Simulation summary

Se2 Ta1 Te2 W1 (P3m1), selenium-site nitrogen (NSe) (next to 3 W), 25% N doping, +2% biaxial strain in the (0001) plane; LAK; DOS within ~0.4 eV of EF 0.400 states/eV per atom
Hg2 Li3 Mg3 (P-6m2), neutral lithium-on-magnesium antisite defect (LiMg), cell size N_atoms = 24; PBE (remark: doubtful); DOS within ~0.4 eV of EF 0.352 states/eV per atom
L12 Pt3Ga (Pm-3m); PBEsol; DOS within ~0.4 eV of EF 0.599 states/eV per atom
Hf1 N5 Ti4 (R-3m), nitrogen-site sulfur (SN) (site 3 of 3), x_S = 20%; r2SCAN+D3(BJ)-ATM; DOS within ~0.4 eV of EF 0.478 states/eV per atom
Ag1 Au3 (C2/m); r²SCAN; DOS within ~0.4 eV of EF 0.266 states/eV per atom
V3As2Se3 (P-62m), Si substituting for As, 1 in 6; PBEsol (remark: not the ground state); DOS within ~0.4 eV of EF 0.805 states/eV per atom; spin polarization around the Fermi energy 30.81 %; cell spin magnetic moment 8.18 Bohr magnetons; largest local spin magnetic moment μ_spin 0.907 Bohr magnetons
B2 C1 Ni2 Th1 (I4/mmm), nickel-site iron (FeNi), 1 of 10 replaced; r²SCAN; DOS within ~0.4 eV of EF 0.483 states/eV per atom
C3 Pt2 Si3 Sn2 (P3m1), neutral carbon vacancy (VC) (next to 3 Si), cell size N_atoms = 40; PBE; DOS within ~0.4 eV of EF 0.308 states/eV per atom